| compound | symmetry | system | functional | remark | result |
|---|---|---|---|---|---|
| V_O+H near the interface of the Hf$_{0.5}$Zr$_{0.5}$O$_2$/SiO$_2$/Si(001) stack | - | 0.1 Å into the amorphous Hf0.5Zr0.5O2 from interface 2, the first interface of SiO2 with Hf0.5Zr0.5O2 | HISS | one site in one model; a metastable level in HSE06; the passivant doesn't stay bonded at the defect; includes a wider rearrangement of the stack; its depth differs with its charge; the same calculation in HSE06 missed its lab check | defect level (0/-1) above E$_V$ of silicon 1.40 eV |
| SiBrCl$_2$* → SiCl$_2$* + Br* on Si-terminated HfSi(210) (b < c < a) | - | - | harmonic transition-state theory on RPBE//rev-vdW-DF2 | - | lg(k$_{fwd}$/s⁻¹) at 200 °C 12.1; lg(k$_{fwd}$/s⁻¹) at 300 °C 12.2; lg(k$_{fwd}$/s⁻¹) at 400 °C 12.2; log10 of the site-normalized backward rate constant in s⁻¹ at unit coverages, 300 °C 10.0 |
| Se vacancy with added 2 F near the interface of amorphous Al2O3 on monolayer WSe2 | - | 1.6 Å into the monolayer WSe2 from interface 1 | r2SCAN+rVV10 | one site in one model; includes a wider rearrangement of the stack; not checked against measurements | binding energy of 2 F relative to free atoms (positive = bound), in charge state 0 before and after 9.84 eV; binding energy of 2 F relative to free atoms (positive = bound), in charge state -1 before and after 9.97 eV; binding energy (positive if bound) relative to 2 free F atoms (Fermi level at the VBM of monolayer WSe2) 9.84 eV; binding energy (positive if bound) relative to 2 free F atoms (Fermi level at mid-gap of monolayer WSe2) 9.84 eV |
| reaction of adsorbed NH$_3$ with adsorbed Cl to give adsorbed NH$_2$ and adsorbed HCl on Ru(0001) pre-covered with 5.9 Cl atoms per nm² | - | 1.02 nm² cell | rev-vdW-DF2 | this method missed its lab check on clean surfaces' barriers | activation energy relative to the separately adsorbed reactants 1.99 eV; E$_{TS}$ − E(separately adsorbed products) 0.52 eV |
| Si diffusion along the Σ13 (431)[-111] symmetric tilt grain boundary in bcc Mo | - | - | GGA-PBEsol | the same calculation in r2SCAN missed its lab check | substitutional Si energy relative to the most stable Si site there 0.00 eV; substitutional silicon–molybdenum vacancy pair energy relative to the most stable silicon state there 1.52 eV; energy of the Si interstitial/interstitialcy relative to the lowest-energy Si configuration there 1.08 eV |
| Fe_1 on Cu(110) | - | - | RPBE | the same calculation in r2SCAN+rVV10 missed its lab check on metal adatoms; the adatom is metastable, as it's lower once it enters or rearranges the surface | adsorption energy referenced to the isolated gas-phase atom (negative if bound) -2.952 eV |
| R3m-phase InGaZnO$_4$ doped on the Zn site at Sb/(Sb + Zn) = 11.1 at.% (1.4×10²¹ Sb atoms/cm³) | - | crystal with Ga and Zn in separate layers, periodic array of neutral dopants, at the undoped r2SCAN lattice, site symmetry m, no spin-orbit coupling | TASK on r2SCAN geometries | the same calculation in HSE06 missed its lab check; another form is close in energy, and other methods may prefer it | rigid-band optical mass m*$_{opt}$ along c of the undoped crystal at matched electron density 0.557 mₑ; in-plane (⊥ c) electron optical mass for the rigid-band host at equal carrier concentration 0.444 mₑ |
| polar orthorhombic (Pca21) HfO$_2$ with La on 6.25% of the cation sites and compensating vacancies on 1.56% of the O sites | - | (111) film at +3% biaxial strain, one quasi-random Hf30La2O63 cell, uniform polarization reversal with oxygen crossing the cation planes, through Pbcm | DFT-LDA | the same calculation in r2SCAN+rVV10 missed its lab check; real films switch at far lower fields | intrinsic E$_c$ from the steepest slope of the path (forward) 21.4 MV/cm; intrinsic E$_c$ from the steepest slope of the path (backward) 20.0 MV/cm |
| amorphous 2:1:3 indium-gallium-zinc oxide | - | O atom (bonded to 4 In; 3.92 Å from the defect) at an O vacancy (charge +2; the missing O was bonded to 2 In and 1 Zn; nearest metals Zn at 2.1 Å, In at 2.4 Å, In at 2.8 Å, Zn at 3.1 Å and Zn at 3.1 Å) | LAK on r2SCAN geometries | such values missed their lab check; a learned potential made the glass; includes a lasting rearrangement of the glass | ¹⁷O QCC (C_Q) -1.41 MHz |
| a-Al$_2$O$_3$ on a-SiO$_2$ | - | O atom (bonded to 3 Al at 1.71 to 1.84 Å; 2.3 Å from the defect's centre; 2.8 Å into the amorphous Al2O3 from the interface) at an O vacancy (charge +2; 2.6 Å into the amorphous Al2O3 from the interface) in a stack | HSE | one small model of the interface | q_O (IAO, ground state) -0.87 e |
| bare β-Ga2O3(010) | - | ordered monolayer of the sulfonic acid C6H6O3S (R-SO3H → RSO3* + H*, R = phenyl, H* on a surface anion), 2.91 molecules per nm², 2 per cell | rev-vdW-DF2 | this kind of calculation missed its lab check | d$_{SAM}$ (top uncoated-surface atom to top adsorbate atom, excl. H) 5.1 Å |
| Hf | P63/mmc | B trapped at a vacancy, B next to 6 Hf | r²SCAN | rough, from a coarse k-mesh | relaxation volume 3.7 Å3 |